HSE06 ΔSCF on r²SCAN+rVV10 geometries predicts that an N atom (bonded to 3 H, and to Hf of the surface; donating an H bond to O) of intact adsorbed NH3 on aminated monoclinic HfO₂(001) slab with 3.8 NH₂ and 3.8 OH per nm², both in bridge sites (adsorption density 0.95 nm⁻²) (remark: its lab check passed, but had no case like this; the surface is metastable, as it has a lower form) has a N 1s binding energy (referenced to the vacuum level of the adsorbate-free surface, calibrated to one measured line) of 405.07 eV.

r²SCAN with semicore states gives an O atom (bonded to 1 In and 3 Zn at 1.96 to 2.13 Å) in non-crystalline In-Zn oxide of metal composition In:Zn = 1:1 (pristine structure from quench run 6) (remark: such values missed their lab check; a learned potential made the glass; the sign means little, as η is near 1) an electric quadrupole coupling constant C_Q of the O-17 nucleus of -2.11 MHz.

DFT (r2SCAN) gives a Zn atom (bonded to 4 O; 3.40 Å from the defect) at interstitial H (charge -1; as a hydroxyl; nearest metals Zn at 2.2 Å, In at 2.5 Å, Zn at 2.5 Å, Zn at 2.6 Å and Zn at 2.7 Å) in non-crystalline In-Zn oxide of metal composition In:Zn = 1:2 (remark: not checked against measurements; a learned potential made the glass; it may ionize in a larger cell; metals trap two of the electrons, and in HSE06 such forms are almost never as stable as charge +1; includes a lasting rearrangement of the glass; without the cell's charged background, about 0.2 eV higher per unit of positive charge; with the core hole its sign may differ) a Zn 1s binding energy shift in the initial-state approximation, relative to the Zn mean in the pristine film of 0.34 eV and an initial-state Zn 1s core-level shift (CLS) from the same atom's binding energy in the pristine structure of -0.09 eV.

r²SCAN+rVV10 predicts that charge-compensated K-doped tetragonal Hf₀.₅Zr₀.₅O₂ (P42/nmc) with K on 6.25% of cation sites and vacancies on 4.69% of O sites (stress-free, Hf₁₅Zr₁₅K₂O₆₁ SQS supercell, one configuration) (remark: this method missed its lab check; a more distorted form of the stress-free polar phase is lower; the tetragonal cell is distorted, and is tetragonal only on average) has a ΔE vs. Pca2_1 of -53.6 meV per formula unit.

BEEF-vdW on rev-vdW-DF2 geometries predicts that an ordered monolayer of the carboxylic acid C3H6O2 (R-COOH → RCOO* + H*, R = ethyl, H* on a surface anion) on bare GaN(101̄0) surface (molecular coverage 4.06 nm⁻², 2 per periodic cell) (remark: not checked against measurements) has a reaction energy per molecule relative to the uncoated surface and gas-phase molecules (negative = favorable) of -3.04 eV.

HISS predicts that interstitial H close to the interface of HfO₂ on the Ga-terminated (001) surface of GaAs (0.1 Å into the GaAs from interface 2, the lower cation-terminated (001) face of GaAs against HfO2, bonded to 1 O at charge +1, bonded to 1 Ga + 1 Hf at charge -1) (remark: one site in one model; a metastable level in HSE06; the H stays a proton, with its electrons on the stack's own atoms; the same calculation in HSE06 missed its lab check) has an energy of the +1/0 transition level relative to the valence-band edge of GaAs of 1.44 eV and an energy of the 0/-1 transition level relative to the valence-band edge of GaAs of 1.03 eV.

HSE06 on r²SCAN geometries gives an O atom (bonded to 2 In and 1 Ga; 2.99 Å from the defect) at interstitial H (charge -1; as a hydroxyl; nearest metals In at 2.4 Å, In at 2.5 Å, In at 2.7 Å, In at 2.9 Å and Ga at 3.2 Å) in amorphous indium gallium zinc oxide with an atomic ratio of In:Ga:Zn = 10:1:1 (remark: such values missed their lab check; a learned potential made the glass; it may ionize in a larger cell; metals trap two of the electrons, and in HSE06 such forms are almost never as stable as charge +1; includes a lasting rearrangement of the glass) an electric quadrupole coupling constant C_Q of the O-17 nucleus of 5.16 MHz.

PBE0-D3(BJ)/SMD//B3LYP-D4 with 12 explicit outer waters gives the reaction [Ta(C₂H₃O₂)(OH)₅]⁻(aq) ⇌ [TaO(C₂H₃O₂)(OH)₄]²⁻(aq) + H⁺(aq) (ligand, in any protonation state: acetate) (remark: the same calculation in ωB97M-V/SMD missed its lab check; the method's mean absolute error on like measurements is 2.2 log units) an acid dissociation constant (pKa) at 25 °C of 7.2.

r²SCAN ΔSCF on HSE06 geometries gives an In atom (bonded to 5 O at 2.09 to 2.36 Å and 1 H at 2.12 Å; bonded to the added H; 0.4 Å into the amorphous InGaZnO4 from the interface) at an O vacancy with added H (charge +1; 1.0 Å into the amorphous InGaZnO4 from the interface) in a stack of a-SiO₂ on a-InGaZnO₄ (model 2) (remark: atoms' shifts narrowly missed their lab check; one small model of the interface; includes a wider rearrangement of the stack) a defect-induced shift in the In 3d binding energy of the same atom of 0.80 eV.

HSE06 at r²SCAN's lattice gives Al on Y's site next to N on O's site in cubic Y2O3 (Ia-3) (charge +4, C1 symmetry, local vibrational mode: the 2nd highest of 6, an asymmetric O-N-O stretch) (remark: its lab check passed, but had no case like this) a harmonic vibrational frequency of 1054 1/cm.

DFT (r2SCAN) predicts that vacancy-mediated migration of zinc in Ta₂AlC (P6₃/mmc) (substitutional on the Al site, paired with V_Al) (remark: not checked against measurements) has an Eb(solute–vacancy), with Eb > 0 for attraction of -0.07 eV.

ωB97M-V/SMD//B3LYP-D4 gives acidic Ta–O hydrolysis (cluster: TaO(OH)₂-OTaO(OH)₂, model for: Ta₂O₅, etchant: aq. H₃O⁺) (microsolvated by 2 additional H2O, c(etchant) = 1 mol/L, bond hydrolysis) (remark: this method missed its lab check; rough, as its top isn't a saddle; the metal has fewer neighbors than in many solids, so may react far more easily than its film; the metal may hold too few waters; ωB97M-V's barriers on metals are below measured ones; forms with a further bridge, which can be much lower, were left out) an in vacuo electronic energy contribution to the free energy of activation at 25 °C of 127.4 kJ/mol, an implicit solvation term in ΔG‡ (25 °C) of -69.6 kJ/mol, a zero-point vibrational energy (ZPVE) contribution to the Gibbs energy of activation at 25 °C of -1.3 kJ/mol, a thermal enthalpy term ΔH‡_therm of the Gibbs energy of activation at 25 °C of -1.0 kJ/mol and a −TΔS‡ at 25 °C of 0.2 kJ/mol.

r²SCAN+rVV10 predicts that a shorted capacitor of polar (Pca21) Hf0.5Zr0.5O2 (001) between Mo(110) electrodes (8 cation planes thick, ordered alloy, bcc Mo strained to fit the film, abrupt single-domain model, polarization counted from cubic fluorite, with V in place of all the outermost cations and 1/2 O added for each outermost cation at its top interface, polarized toward the top interface) (remark: not checked against measurements; sensitive to spin) has an electric flux density at the center of the film of 61.6 μC cm⁻².

DFT-PBEsol predicts that the band of the C-H stretch of CH bonded to two C and O (one mode per cell) at the reacting site after the step AlMe2(OiPr) → AlMe(OiPr)* + Me* on bare Ru(0001) surface (A_cell = 1.0 nm²) (remark: the product may have lower forms) has an average length of the bonds undergoing the stretching vibration of 1.120 Å.

HSE06-D3//r²SCAN+rVV10 gives CO on clean GaP(110) (molecularly adsorbed at 0.80 per nm²) (remark: the same calculation in r2SCAN+rVV10 missed its lab check) an energy of adsorption, negative when adsorption is favorable of -0.49 eV.

DFT-PBEsol predicts that the band of the antisymmetric N-H stretch of NH2 bonded to Hf (one mode per cell) at the reacting site before the step N-Hf(NH2)(NMe2)2* + NH3 → N-Hf(NH2)2(NMe2)* + HNMe2 (earlier: Hf(NMe2)4 binds at N-H and loses NMe2 as HNMe2, then NH3 replaces the grafted group's NMe2 with NH2, releasing HNMe2) on β-Si₃N₄(0001) covered with NH₂ (6.0 nm⁻²) and NH (6.0 nm⁻²) (A_cell = 1.5 nm²) (remark: not checked against measurements) has an integrated IR absorption intensity per cell, polarised along the surface normal of 0.0 km/mol.

DFT-PBEsol gives an adsorbed Mn monomer on compressively strained Al(111) (3%, biaxial) (remark: not checked against measurements) a hopping barrier along the easiest diffusion direction of 0.034 eV.

hybrid DFT (HSE06) gives the point defect Pd_Y in YAl₃N₄ (Cm) (alloy with an ordered atomic arrangement) a highest thermodynamically stable charge state of 3 e.

PBEsol ΔSCF on r²SCAN+rVV10 geometries gives a C atom (bonded to 3 H and C) of intact adsorbed BuSH on clean anatase TiO₂(101) surface (adsorption density 0.86 nm⁻²) (remark: not checked against measurements) a core-level C 1s binding-energy shift (relative to C bonded to 3 H and C in gaseous BuSH) of -0.61 eV.

hybrid DFT (HSE06) gives a Si atom (bonded to 3 N at 1.76 to 2.03 Å; 3.7 Å from the defect's centre; 5.4 Å into the amorphous Si3N4 from the other interface) at an N vacancy (charge -3; 5.8 Å into the amorphous Si3N4 from the interface) in a stack of SiO2 on Si3N4 (remark: one small model of the interface; atoms move off their sites; a lower structure may be missing) a ground-state intrinsic atomic orbital charge q_IAO of Si of 0.58 e.

hybrid DFT (HSE06) gives interstitial Cl inside the layer in free-standing monolayer ZrNCl (β) (remark: a further charge may be stable; its charges may be different centres; a charge is only barely stable) a favoured charge state q for EF in the middle of the gap of 1 e, a q_max (stable charge states) of 2 e and a most negative stable charge state of -1 e.

PBEsol ΔSCF on r²SCAN+rVV10 geometries gives an N atom (in a molecule with no bond to the surface; bonded to 2 H and C; accepting an H bond from O, donating 2 H bonds to O) of intact adsorbed (3-aminopropyl)triethoxysilane on TMS-functionalized α-cristobalite SiO₂(101) with 2.4 O-TMS and 2.4 OH per nm² (adsorption density 0.61 nm⁻²) (remark: not checked against measurements; one of several forms of this termination) a core-level N 1s binding-energy shift (relative to N bonded to 2 H and C in gaseous APTES) of -0.69 eV.

PBE0-D3(BJ)//ωB97X-D3(BJ) predicts that the gas-phase protolysis MoH2(EtCp)2 + HCOOH → MoH(EtCp)2(HCOO) + H2 (remark: the same calculation in ωB97M-V missed its lab check on activation energies) has an activation enthalpy ΔH‡ at 298 K for the singlet pathway from isolated reactants of 134.7 kJ/mol.

DFT (r2SCAN) predicts that an O atom (bonded to 3 In; 2.52 Å from the defect) at interstitial H (charge +1; as a hydroxyl; nearest metals In at 2.4 Å, In at 2.6 Å, In at 2.6 Å, In at 2.8 Å and In at 2.9 Å) in non-crystalline In-Ga oxide of metal composition In:Ga = 3:1 (remark: such values missed their lab check; a learned potential made the glass) has an electric quadrupole coupling constant C_Q of the O-17 nucleus of 5.31 MHz and a quadrupolar asymmetry of 0.46.